First-principles data

- ScAsSe3 (No. 62): r2SCAN+rVV10 bulk modulus B_0 25 GPa
- LaBi6Se2 (P-3m1): r2SCAN+rVV10 bulk modulus B_0 39 GPa
- WTeSe (No. 186): r2SCAN+rVV10 bulk modulus B_0 47 GPa
- W2La5O12 (No. 12): r2SCAN+U bulk modulus B_0 150 GPa
- Ca2Sn3O8 (R-3m): r2SCAN+rVV10 bulk modulus B_0 125 GPa
- Gd2Si2O7 (gadolinium pyrosilicate) (No. 12): r²SCAN bulk modulus B_0 141 GPa
- Ga3In2O6N (No. 51): r²SCAN bulk modulus B_0 191 GPa
- Na7LuSeS (R-3m): r²SCAN bulk modulus B_0 13 GPa